DFT results

Crystal & Symmetry & Case & Theory & Result \\
\hline
Ni4B3 & C2/c & +1% biaxial strain in the (001) plane & DFT-LDA & maximum distance from Ni to its first-shell neighbors 2.228 Å; ε$_{⊥}$ (normal to the (001) plane) -0.939 % \\
Pt-Ni compound PtNi$_{2}$ & P2/m & +0.5% isotropic strain within the (001) plane & GGA-PBEsol & maximum distance from Ni to its first-shell neighbors 2.754 Å; ε$_{⊥}$ (normal to the (001) plane) -0.353 % \\
CoNiGeSi & P2$_{1}$ & -1.6% isotropic strain within the (001) plane & GGA-PBE & maximum distance from Ni to its first-shell neighbors 2.952 Å; ε$_{⊥}$ (normal to the (001) plane) 1.894 % \\
Ni3Ga2Sn2 & Cm & -1% uniaxial strain along [100] & GGA-PBE & maximum distance from Ni to its first-shell neighbors 2.775 Å; average Poisson strain 0.369 % \\
ordered NiGe$_{0.5}$Si$_{0.5}$ & Pmc2$_{1}$ & +3% isotropic strain within the (001) plane & DFT-LDA & maximum distance from Ni to its first-shell neighbors 2.838 Å; ε$_{⊥}$ (normal to the (001) plane) -2.618 % \\
ordered TiNiGe$_{0.5}$Si$_{1.5}$ & Pm & uniaxially strained by +2% along [100] & GGA-PBE & maximum distance from Ni to its first-shell neighbors 2.512 Å; average Poisson strain -0.722 % \\
platinum nickel silicide (PtNiSi$_{2}$) & Pmc2$_{1}$ & uniaxially strained by -2.4% along [010] & GGA-PBEsol & maximum distance from Ni to its first-shell neighbors 2.755 Å; average Poisson strain 0.824 % \\
Ni-Ag-Al compound Ni$_{3}$AgAl$_{4}$ & Cmmm & +0.75% isotropic strain within the (001) plane & GGA-PBEsol & maximum distance from Ni to its first-shell neighbors 3.153 Å; ε$_{⊥}$ (normal to the (001) plane) -0.734 % \\